crystal	symmetry	case	theory	remark	surface energy [J/m2]
monoclinic SnAg4Pd (010)	C2/m	4.3 Å film	optB88-vdW	doubtful: it includes the strain energy of another functional's geometry	0.86